{"compound": "Ta4Nb4Rh", "space_group": "I4/mmm", "method": "r2SCAN", "shear modulus μ [GPa]": 63.4, "tensile modulus [GPa]": 172, "Poisson's ratio": 0.36, "density [g/cm3]": 12.7, "incompressibility K [GPa]": 205, "A^U": 0.10}